Computed values

Within DFT (PBEsol), the band of the Si-H stretch of SiH bonded to three Si (one mode per cell) at the reacting site after the step Si-H* + HfBr4 → Si-HfBr3* + HBr on 2×1-reconstructed (100) face of silicon with one hydrogen atom chemisorbed on every dimer atom (cell covering 1.2 square nanometres) (remark: the product may have lower forms) is found to have an average bond length for the stretching mode of 1.506 Å.